Simulation summary

Formula; Case; Functional; Remark; Result
surface reaction SiBr₂I₂(ads) → SiBrI₂(ads) + Br(ads) on C49-TiSi₂(021) with Si termination (lattice parameters a < c < b); -; r2SCAN+rVV10//rev-vdW-DF2; "not checked against measurements; the surface itself rearranges; an adsorbate has partly split"; ΔE of reaction with adsorbates at infinite separation -1.75 eV
amorphous Al₂O₃ with 7.2 OH/nm²; "reaction O-H* + MoCl5 → O-MoCl4* + HCl at a full inhibitor layer of bis(dimethylamino)dimethylsilane (bound by SiMe2(NMe2)2 + H* → SiC4H12N* + C2H7N; 1.8 per nm²), in-plane cell area 1.11 nm²"; HSE06-D3(BJ)//r2SCAN+rVV10; "not checked against measurements; one patch of a glass that a learned potential made; the slab has a lower form"; "final-state energy with products adsorbed, relative to reactants at infinite separation -1.28 eV; overall reaction energy, separated reactants to separated products -1.41 eV"
the reaction CCN* → C2* + N* on Al-terminated Al3Ti(110); -; RPBE//rev-vdW-DF2; not checked against measurements; ΔE of reaction with adsorbates at infinite separation 0.31 eV
the reaction CO2* → CO* + O* on Rh(211); -; rev-vdW-DF2; not checked against measurements; ΔE of reaction with adsorbates at infinite separation -0.62 eV
AlClF* → AlF* + Cl* on Al/Rh-terminated RhAl(110); -; r2SCAN+rVV10//rev-vdW-DF2; this method puts whole depositions too far uphill; ΔE of reaction with adsorbates at infinite separation -0.03 eV
alpha-cristobalite SiO₂ (101) surface, single silanol coverage 4.9 /nm²; "reaction O-Hf(C5H5)(NMe2)2* + H → O-Hf(C5H5)(NMe2)* + HNMe2 (ligand's removal by a hydrogen atom; following O-H* + HfCp(NMe2)3 → O-Hf(C5H5)(NMe2)2* + HNMe2; the grafted Hf is bonded to one O of the surface), in-plane supercell area 1.63 nm²"; RPBE//r2SCAN+rVV10; not checked against measurements; energy of the separated products relative to the separated reactants, at the best site found -0.74 eV
dissociation of adsorbed CH₃NH₂ into adsorbed CH₃NH and an adsorbed H atom on Si-terminated PtSi(011) (axes b < a < c); -; rev-vdW-DF2; not checked against measurements; ΔE of reaction with adsorbates at infinite separation -0.49 eV
amorphous HfO₂ with 6.7 OH/nm²; "reaction O-H* + HfCl4 → O-HfCl3* + HCl at a full inhibitor layer of hexanethiol (bound by HexSH + OH* → C6H13S* + H2O; 4.2 per nm²), less one molecule per cell,, in-plane cell area 1.19 nm²"; rev-vdW-DF2//r2SCAN+rVV10; "not checked against measurements; one patch of a glass that a learned potential made"; final-state energy with products adsorbed, relative to reactants at infinite separation -0.96 eV
dissociation of MoO(NH₃)Cl₂* into MoOCl₂* and NH₃* on Mo/N-terminated β-Mo₂N(001); -; optB88-vdW//rev-vdW-DF2; "this method puts whole depositions too far uphill; the program warned about an electronic state"; ΔE of reaction with adsorbates at infinite separation -0.03 eV
the reaction AlH(CH3)2Br* → Al(CH3)2Br* + H* on Al-terminated γ-TiAl(110); -; rev-vdW-DF2; "this method puts whole depositions too far uphill; a bond is so stretched that an adsorbate may be little more than its pieces"; ΔE of reaction with adsorbates at infinite separation -0.48 eV
*CH₂CH → *CH₂C + *H on NbSi₂(101̄2) (Si-terminated); -; RPBE//rev-vdW-DF2; not checked against measurements; ΔE of reaction with adsorbates at infinite separation 0.11 eV
otherwise hydrogen-terminated Si(001) 2x1 surface; "reaction SiH2(g) → SiH2* (addition to dangling bonds; the Si atom bridges the two sites) at the two atoms of one dimer (bare Si and bare Si), in-plane supercell area 2.36 nm²"; rev-vdW-DF2//r2SCAN+rVV10; "not checked against measurements; a structure isn't fully relaxed"; reaction energy relative to the separated reactants -3.43 eV
elementary step AlH(CH₃)₂I(ads) + Cu(ads) → Al(CH₃)₂I(ads) + CuH(ads) on θ-CuAl₂(001) with Al termination; -; RPBE//rev-vdW-DF2; "this method puts whole depositions too far uphill; the surface itself rearranges"; ΔE of reaction with adsorbates at infinite separation -0.05 eV
bare Ru(0001); "reaction HfI4 → HfI3* + I* at a full inhibitor layer of acetylacetone (enol) (bound by Hacac → C5H7O2* + ½ H2; 2.5 per nm²), less one molecule per cell,, 1.57 nm² cell"; rev-vdW-DF2//r2SCAN+rVV10; "not checked against measurements; the inhibitors move aside, over an unknown barrier"; final-state energy with products adsorbed, relative to reactants at infinite separation -3.45 eV
bare W(110); "reaction Mo(CO)6 → Mo(CO)5* + CO* at a full inhibitor layer of ethanethiol (bound by EtSH → C2H5S* + ½ H2; 6.1 per nm²), less one molecule per cell,, 1.48 nm² cell"; optB88-vdW//r2SCAN+rVV10; "not checked against measurements; other bonds change too; the inhibitors move aside, over an unknown barrier"; final-state energy with products adsorbed, relative to reactants at infinite separation -1.50 eV
Si₀.₅Ge₀.₅(100)-(2×1), with one H on each dimer atom; etch step H(g) → H (on the site's own Si), with the surface's Ge-Si parted (the first reaction of H• near the Si-Ge dimer bond of (*Ge)(*GeH)(*Si)SiH), bonded neighbors of one Si in the initial state: H (1.49 Å), Si (2.36 Å), Ge (2.40 Å), Ge (2.45 Å), lateral cell area 1.22 nm²; HSE06-D3(BJ)//r2SCAN+rVV10; "not checked against measurements; one random arrangement of the alloy"; reaction energy from the separated reactants to the product -1.02 eV
a-SiCN:H with 39 at.% H (modeled as Si₃₆N₂₂C₂₈H₅₄); reaction Si-CH3 + NH3 → Si-NH2 + CH4 of one molecule with one Si-CH3 bond, scission of one 1.86 Å bond chosen for its low-lying transition state, with 2 N and 2 C around the attacked silicon and 3 H and 1 Si around the leaving carbon, whose other bonds lie 110°, 111° and 112° from it; r2SCAN+rVV10; "this method missed its lab check on reaction energies; the glass is a bond-switching model"; net reaction energy (zero at infinitely separated molecule and glass, byproduct evolved as free gas, exothermic negative) -0.70 eV
otherwise H-covered GaN(0001)-2×2 with N adatoms; reaction CH3* + H* → CH4(g) (recombinative desorption) at an adatom and the nearest rest atom (N-CH3 and Ga-H), 1.05 nm² cell; rev-vdW-DF2//r2SCAN+rVV10; not checked against measurements; "net reaction energy to the desorbed, separated products 1.83 eV; ΔE(ads. products), pre-desorption reaction energy 1.56 eV; E_des of the gaseous product 0.28 eV"
amorphous organosilicate dielectric (SiCOH) averaging 0.67 methyl groups per silicon atom (simulated as Si₂₇C₁₈O₄₅H₅₄); reaction Si-O + H2O → Si-OH + H-O of one molecule with one Si-O bond, at one 1.64 Å bond selected for a low product energy, attacked Si coordinated by 3 O and 1 C, leaving O by 2 Si, Si–O–Si angle 140°; r2SCAN+rVV10; "this method missed its lab check on reaction energies; the glass is a bond-switching model"; E(product) − E(empty glass) − E(free molecule) -0.49 eV
CH₃CCH₃* → CH₃CCH₂* + H* on Co/Si-terminated CoSi(100); -; rev-vdW-DF2; not checked against measurements; ΔE of reaction with adsorbates at infinite separation -0.13 eV
reaction Ti(HN(CH3)2)N* → TiN* + HN(CH3)2* on N/Ti-terminated TiN(100); -; optB88-vdW//rev-vdW-DF2; this method puts whole depositions too far uphill; ΔE of reaction with adsorbates at infinite separation 0.32 eV
the reaction SiF2I* → SiFI* + F* on Ni/Si-terminated NiSi(111); -; RPBE//rev-vdW-DF2; "not checked against measurements; the surface itself rearranges; an adsorbate has partly split"; ΔE of reaction with adsorbates at infinite separation -0.36 eV
reaction Mo(N(CH3)2)2* + H* → Mo(N(CH3)2)* + HN(CH3)2* on Mo(110); -; r2SCAN+rVV10//rev-vdW-DF2; this method puts whole depositions too far uphill; ΔE of reaction with adsorbates at infinite separation 1.41 eV
hydroxylated monoclinic ZrO₂ (1̄11) surface with a bridging OH density of 4.5 nm⁻²; "reaction [C4H9O]* + Ru(tmm)(CO)3 → [C4H9O]Ru(tmm)(CO)2* + CO (Ru(tmm)(CO)3 = tricarbonyl(trimethylenemethane)ruthenium) at a full inhibitor layer of butanal (bound by butanal + H* → C4H9O*; 3.0 per nm²), less one molecule per cell,, in-plane cell area 1.33 nm²"; r2SCAN+rVV10; not checked against measurements; final-state energy with products adsorbed, relative to reactants at infinite separation 0.59 eV
bare Cu(111) slab; "reaction Ru(tmm)(CO)3 → Ru(tmm)(CO)2* + CO* (Ru(tmm)(CO)3 = tricarbonyl(trimethylenemethane)ruthenium) at a full inhibitor layer of pivalic acid (bound by tBuCOOH → C5H9O2* + ½ H2; 3.4 per nm²), in-plane cell area 1.48 nm²"; optB88-vdW//r2SCAN+rVV10; "not checked against measurements; the inhibitors move aside, over an unknown barrier"; final-state energy with products adsorbed, relative to reactants at infinite separation 1.14 eV
elementary step cyclo[C(CH₂CH₃)(SiCl₂)CHCHCHCH]* ⟶ cyclo[C(CH₂CH₃)(SiCl)CHCHCHCH]* + Cl* on the Ru/Si-terminated (110) facet of RuSi in the CsCl structure; -; rev-vdW-DF2; not checked against measurements; ΔE of reaction with adsorbates at infinite separation 0.31 eV
adsorbate-free wurtzite-type ZnO(101̄0); "etch step *Zn + *OH + HF(g) → *Zn-F + H2O(g) (HF turning OH into H2O; once the site has reacted with 1 HF), A_cell = 1.34 nm²"; RPBE//r2SCAN+rVV10; not checked against measurements; overall reaction energy (isolated reactants to isolated products) -0.29 eV
reaction IrF* → Ir* + F* on Ir(211) precovered with 7.3 CO per nm²; slab cell with a surface area of 1.09 nm²; r2SCAN+rVV10//rev-vdW-DF2; "this method puts whole depositions too far uphill; the layer rearranges into a higher form than its reference, and a lower one may exist; the layer rearranges into a lower form than its reference; the layer has a lower arrangement that the search missed"; ΔE of reaction with adsorbates at infinite separation 0.60 eV
CH₃C(CH)N(ads) → CH₃C(C)N(ads) + H(ads) on the Co(0001) surface; -; rev-vdW-DF2; not checked against measurements; ΔE of reaction with adsorbates at infinite separation 0.05 eV
dissociation of adsorbed NiI into adsorbed Ni and I on Ni(111); -; r2SCAN+rVV10//rev-vdW-DF2; this method puts whole depositions too far uphill; ΔE of reaction with adsorbates at infinite separation 0.02 eV
disordered RuO₂ adlayer on Ru(0001) with surface OH coverage of 3.8 per nm² (model of native RuOx on Ru); reaction pyridine → C5H4N* + H* (by C-H scission), in-plane cell area 1.57 nm²; r2SCAN+rVV10; "not checked against measurements; one patch of a glass that a learned potential made"; final-state energy with products adsorbed, relative to reactants at infinite separation -0.55 eV
hydrogenated amorphous silicon, with 10% H (modelled as H12Si108); reaction Si-H + H2 → Si-H + H2 of one molecule with one Si-H bond, at one 1.5 Å bond picked for a low product, with the attacked Si bonded to 1 H and 3 Si, and the leaving H to 1 Si; r2SCAN+rVV10; "this method missed its lab check on reaction energies; a learned potential made the glass; some cells of the glass have a lower form; an exchange, so it measures only a rearrangement of the glass; counted from a lower form of the glass"; net reaction energy (zero at infinitely separated molecule and glass, byproduct evolved as free gas, exothermic negative) 0.00 eV